Calculated properties

| compound | space group | system | theory | remark | result |
|---|---|---|---|---|---|
| e + MoCl(CO)2 → CO + MoCl(CO)+ + 2e (dissociative ionization, gas phase) | - | - | CCSD(T)//ωB97X-D3(BJ) | not checked against measurements; a ground state's spin is unsure | 0 K thermochemical limit for the reaction 9.27 eV |
| single Ni atom inserted into an organosilicate glass network (SiCOH) with a 2:3 ratio of methyl groups to Si atoms | - | Fermi level in the centre of the gap | r²SCAN+rVV10 on r²SCAN geometries | not checked against measurements; the glass is a bond-switching model; a higher charge may be more stable | thermodynamically stable charge state 1 e |
| amorphous SiO2 with 4.1 OH per nm² | - | reaction Mo(CO)6 → Mo(CO)5* + CO at a full inhibitor layer of methanesulfonic acid (bound by MeSO3H + OH* → CH3SO3* + H2O; 3.4 per nm²), less one molecule per cell,, 1.45 nm² cell, gas at 10 Pa | transition-state theory on r²SCAN+rVV10 | not checked against measurements; one patch of a glass that a learned potential made; the slab has a lower form; with estimated vibrations | log10 k_des (k_des in s⁻¹) for the gaseous product at 250 °C 12.1; log10 of the reactive uptake coefficient at 250 °C -10.4 |
| initially bare Si0.5Ge0.5(100), with buckled dimers (p(2×2)), after adsorbing 3.3 HF per nm² | - | removal of one surface atom as GeF4(g), 1.23 nm² supercell | HSE06//r²SCAN+rVV10 | not checked against measurements; an upper bound; one random arrangement of the alloy | removal energy of the most easily removed site found, with surface species providing any ligands 9.02 eV |
| ZrO2 (polar orthorhombic, No. 29) doped with Nb on 12.5% of cation sites and N on 6.25% of anion sites | - | stress-free, one Zr28Nb4O60N4 SQS, most favourable unconstrained ferroelectric reversal path identified in a cell of 32 f.u. | GGA-PBEsol | not checked against measurements | activation barrier for ferroelectric switching 37.9 meV per formula unit |
| reaction HiPr-amd* → iPr-amd* + H* on Co/Si-terminated CoSi(100) | - | HiPr-amd: N,N'-diisopropylacetamidine, iPr-amd: N,N'-diisopropylacetamidinate | optB88-vdW//rev-vdW-DF2 | the same calculation in rev-vdW-DF2 missed its lab check | barrier height from the adsorbed reactant to the transition state 0.63 eV; energy of the activated complex relative to the reactant in the gas phase -1.36 eV |
| zinc-blende gallium arsenide | - | Ga-site P, defect charge +1, spin moment 1 μB, 1×10²⁰ defects per cm³, phonon-electron scattering not included | HSE06 (partly with r²SCAN force constants) + T-matrix and Boltzmann transport | the same calculation in r2SCAN missed its lab check on dopants that give free carriers; the defect's scattering is probably a little low; leaves out scattering by the defect's spin or reorientation; from a small supercell, whose images affect the defect strongly | decrease in the lattice contribution to the thermal conductivity at 300 K 62 %; added lattice thermal resistivity Δ(1/κL) at 300 K 36 m K/kW |
| clean (010)-oriented NiSi surface (Pnma convention, b shorter than a and c) | - | surface Ni atom (bonded to H and 4 Si, and to Si of the adsorbate; 0.1 Å above the adsorbate-free surface's top heavy atom) beside reacted SiH3 (split into SiH2 (on Ni and Si) and H (on Si)), surface concentration Γ = 0.89 nm⁻² | PBEsol ΔSCF on r²SCAN+rVV10 geometries | its lab check passed, but had no case like this; the thin slab distorts; the surface is metastable, as it has a lower form; other products may be lower | Ni 2p3/2 binding energy shift relative to the substrate peak -0.66 eV |
| tetragonal PTO | P4mm | Pb-site Ru | HSE | - | nearest-neighbor Ru-O distance (charge state +4) 1.61 Å; ruthenium displacement from the lattice site in the +4 charge state 0.78 Å; nearest-neighbor Ru-O distance (charge state +1) 1.93 Å; ruthenium displacement from the lattice site in the +1 charge state 1.15 Å; nearest-neighbor Ru-O distance (charge state 0) 2.01 Å; ruthenium displacement from the lattice site in the 0 charge state 1.24 Å |
| the gas-phase reaction SiMe3(NC4H8) + NH3 → SiMe2(NH2)(NC4H8) + CH4 | - | NC4H8: pyrrolidino | CCSD(T)//PBE0-D3(BJ) | - | reaction enthalpy at 298 K -65.3 kJ/mol |
| a-Si3N4 with 4.3 NH2/nm² and 4.3 NH/nm² | - | reaction N-H* + HfCl4 → N-HfCl3* + HCl at a full inhibitor layer of benzotriazole (bound by benzotriazole + NH2* → C6H4N3* + NH3; 3.4 per nm²), supercell area 1.16 nm², p_gas = 10 Pa | transition-state theory on optB88-vdW//r²SCAN+rVV10 | not checked against measurements; from a constrained structure, not a true saddle; its edge-sharing tetrahedra may be unusually reactive; one patch of a glass that a learned potential made; the slab has a lower form; with estimated vibrations | log10 of the rate constant from the adsorbed state in s⁻¹ at 250 °C -7.2 |
| solid Sr(C5Me5)2(thf)2 | - | molecular crystal, sp. gr. C2/c, Z(primitive) = 4 | r²SCAN+rVV10//rev-vdW-DF2 | the same calculation in rev-vdW-DF2 missed its lab check on differences between like compounds | static sublimation energy without vibrational contributions 188.6 kJ/mol; sublimation enthalpy at 298 K from the static energy with a −2RT correction 183.6 kJ/mol |
| wurtzite AlN co-doped with In (12.5% of cation sites) and Y (12.5% of cation sites) | - | 0 GPa, Al36In6Y6N48 quasirandom supercell, single configuration | r²SCAN | - | piezoelectrically stiffened longitudinal sound velocity along the c axis 8.69 km/s |
| amorphous ternary oxide containing indium and zinc in a mole ratio of 1 to 2 | - | O atom (of a hydroxyl; neighbours Zn at 1.90 Å (which has 4 O), Zn at 2.05 Å (4 O); H at 1.007 Å; 1.01 Å from the defect) at interstitial H (charge -1; as a hydroxyl; nearest metals Zn at 2.3 Å, Zn at 2.4 Å, Zn at 2.5 Å, In at 2.8 Å and Zn at 3.0 Å) | HSE06 on r²SCAN geometries | such values missed their lab check; a learned potential made the glass; metals trap two of the electrons, and in HSE06 such forms are almost never as stable as charge +1; the sign means little, as η is near 1 | ¹⁷O quadrupole coupling constant (C_Q) 3.74 MHz; electric-field-gradient (EFG) asymmetry η 0.88 |
| freestanding (111)-oriented ZrO2 thin film 3 cation layers thick, cut from the ferroelectric orthorhombic Pca2_1 phase | - | uncapped film with its in-plane lattice relaxed, polar direction c, areas of the unrelaxed cut, sides named by that cut's polarization | r²SCAN+rVV10 | not checked against measurements; the film left that phase as it relaxed, and what it became depends on the search | slab energy in excess of the bulk crystal divided by the total area of both surfaces 1.237 J/m2; total energy relative to the bulk m-phase (P21/c) 623.8 meV per cation; vacuum level difference between the polar faces (positive minus negative) 0.00 eV |
| the reaction AlH2(EtCp)* → AlH(EtCp)* + H* on CoAl(110) | - | - | non-spin-polarized r²SCAN+rVV10//rev-vdW-DF2 in VASP | the same calculation in rev-vdW-DF2 missed its lab check; these minima needn't be the lowest | forward reaction barrier relative to the local minimum directly before the TS 0.055 eV; reverse reaction barrier, Eb,rev, from the minimum reached by downhill relaxation from the TS to the product side 0.055 eV |
| amorphous InGaZnO_x (In/Ga/Zn molar ratio 2/2/1) | - | Ga atom (bonded to 5 O; to 4 O without the defect; 2.37 Å from the defect) at interstitial H (charge +1; as a hydroxyl; nearest metals Ga at 2.4 Å, In at 2.6 Å, In at 2.7 Å, In at 3.0 Å and Ga at 3.3 Å) | HSE06 on r²SCAN geometries | such values missed their lab check; a learned potential made the glass; includes a lasting rearrangement of the glass | ⁷¹Ga quadrupole coupling constant (C_Q) -16.2 MHz |
| gas-phase dissociative ionization e⁻ + V(NEtMe)3 → V(NEtMe)2⁺ + NEtMe + 2 e⁻ | - | - | r²SCAN-D4//ωB97X-D3(BJ) | not checked against measurements | 0 K thermochemical limit for the reaction 8.58 eV |
| 4H-silicon carbide | P6_3mc | W interstitial, most stable geometry for each charge state | HSE | not checked against measurements | Fermi level above EV at which the stable charge state changes between +2 and +1, for a hydrostatic volume change of -1.5% 1.132 eV; Fermi level above EV at which the stable charge state changes between +2 and +1, for a hydrostatic volume change of +1.5% 1.149 eV; thermodynamic transition level ε(+2/+1) relative to the valence band maximum under -2% biaxial strain in the (001) plane 1.293 eV; thermodynamic transition level ε(+2/+1) relative to the valence band maximum under +2% biaxial strain in the (001) plane 0.857 eV; defect level E(+2/+1) − Ev in the most stable orientation, uniaxially stressed along [100] to -1% strain 1.135 eV; defect level E(+2/+1) − Ev in the most stable orientation, uniaxially stressed along [100] to +1% strain 1.070 eV |
| Mg-Mo co-doped h-BN-like AlN (25% Mg, 8.33% Mo of cation sites), constrained to be planar | - | 0 GPa, Al32Mg12Mo4N48 quasirandom supercell, single configuration | HSE06 on r²SCAN+rVV10 geometries | not checked against measurements; a structure wasn't relaxed in its final electronic state; a structure has almost no gap, so the k-mesh may be too coarse; sensitive to the k-mesh or electronic state | relative energy with respect to the wurtzite phase 106.0 meV per formula unit |
| Si dangling bond (backed by two O and one Ge) with P in place of the Si near the interface of SiO2 on Ge(001) | - | distance from interface 2 into the amorphous SiO2: 1.1 Å | r²SCAN | one site in one model; shallow levels aren't counted | q for all EF within the Ge band gap 0.00 e |
| bare (10-10) face of AlN | - | surface N atom (bonded to H and 3 Al; level with the adsorbate-free surface's top heavy atom) beside reacted HCl (split into Cl (on Al) and H (on N)), surface concentration Γ = 1.08 nm⁻² | r²SCAN ΔSCF on r²SCAN+rVV10 geometries | its lab check passed, but had no case like this; other products may be lower | EB(N 1s) (adsorbate-free surface E_vac = 0, calibrated to one experimental line) 402.25 eV; N 1s binding energy shift relative to the substrate peak 1.14 eV; initial-state term of ΔEB(N 1s) relative to the substrate line 0.39 eV; final-state contribution to the N 1s core-level shift relative to the substrate peak 0.75 eV |
| reaction Ti(N(CH3)2)2(NH3)(Cp)* → Ti(N(CH3)2)2(NH2)(Cp)* + H* on N/Ti-terminated TiN(100) | - | - | optB88-vdW//rev-vdW-DF2 | the same calculation in rev-vdW-DF2 missed its lab check; the barrier may be too low, as DFT didn't follow the whole path | barrier height from the adsorbed reactant to the transition state 0.95 eV |
| gaseous MoOF2⁻ | - | doublet, anion of: difluorooxomolybdenum | PBE0-D3(BJ)//ωB97X-D3(BJ) | - | electronic energy of the S = 3/2 state relative to the S = 1/2 state 0.24 eV |
| reaction Ru(tmm)(CO)3(g) + H2(g) → Ru(s) + 2 C2H4(g) + 3 CO(g) | - | tmm: trimethylenemethane | ωB97M(2) with measured sublimation enthalpies | the same calculation in ωB97M-V missed its lab check | ΔHr at 298 K 2.12 eV |
| an adlayer of atomic P on Al/Rh-terminated RhAl(110) | - | 1.01 nm² cell | rev-vdW-DF2 | not checked against measurements | mean formation energy per adsorbate at 13.8 per nm², against PH3(g) and H2(g) -0.67 eV; mean formation energy per adsorbate at 14.8 per nm², against PH3(g) and H2(g) -0.61 eV; mean formation energy per adsorbate at 15.8 per nm², against PH3(g) and H2(g) -0.53 eV |
| Cl-terminated Si(100)-(2×1) (one Cl per dimer atom) | - | C atom (in C2H5; bonded to 2 H and C, and to Si of the surface) of reacted GaEt3 (split into C4H10ClGa (with Cl from the slab, with no bond to the surface) and C2H5 (on Si)), surface concentration Γ = 0.85 nm⁻² | PBEsol ΔSCF on r²SCAN+rVV10 geometries | not checked against measurements; other products may be lower | core-level C 1s binding-energy shift (relative to C bonded to 2 H, C and Ga in gaseous GaEt3) -0.40 eV |
| Ge(100)-(2×1):OH,H with one OH and one H per dimer and the OH groups aligned along one side of the row | - | reaction O-H* + Hf(NMe2)4 → O-Hf(NMe2)3* + HNMe2 (first ligand exchange), 1.28 nm² supercell | HSE06-D3(BJ)//r²SCAN+rVV10 | r2SCAN+rVV10 missed its lab check on barriers; no saddle was found; the barrier from the intact adsorbed state is unknown | overall activation energy, largest rise from any state to a later one, with desorption included 1.12 eV |
| cubic yttria | - | Y-site W, site 8a, first coordination shell 6 × O, average site–O distance 2.28 Å | r²SCAN with HSE06 band edges | spin-orbit coupling matters here, and is left out; less sure for a partly filled d or f shell; the host's gap may be too narrow | trap level Et − Ev (+3/+2) 2.73 eV; trap depth Ec − Et (+3/+2) 2.92 eV; trap level Et − Ev (+2/+1) 3.54 eV; trap depth Ec − Et (+2/+1) 2.11 eV; trap level Et − Ev (+1/0) 4.04 eV; donor ionization energy (+1/0) 1.62 eV |
| two-atom system of uncharged Fe and Ta in free space | - | μ < 0 if Ta is δ−, lowest-energy electronic solution found | scalar-relativistic r²SCAN | - | dipole moment at a separation of 0.7 Å 2.62 D; dipole moment at a separation of 0.8 Å 0.63 D; dipole moment at a separation of 0.9 Å 0.69 D; dipole moment at a separation of 1 Å 0.70 D; dipole moment at a separation of 1.1 Å 0.68 D; dipole moment at a separation of 1.2 Å 0.65 D |
| nitrogen substituting for oxygen in amorphous indium gallium zinc oxide (In:Ga:Zn = 1:2:1) | - | at the position of a host O atom formerly bound to Ga (1.88 Å), Ga (1.93 Å) and Ga (1.98 Å) | HISS | a learned potential made the glass; not checked against measurements, and a related check on crystals missed; one site in one model; includes a lasting rearrangement of the glass | trap depth Ec − Et (+1/-1) 1.45 eV; trap level Et − Ev (+1/-1) 2.14 eV |
| bixbyite In2O3 | Ia-3 | Mg on In's site, charge 0, spin 1/2, on the In site with 6 O at a mean 2.19 Å, about C2 symmetry, nucleus: In with 6 O at 2.17 to 2.23 Å, 2.23 Å from the atom with the most spin, mean of 2 alike | DD-PBE0 on HSE06 geometries | a lower, rearranged state exists | e²Qq/h of ¹¹⁵In 150 MHz; Voronoi spin population of the atom -0.004 electrons |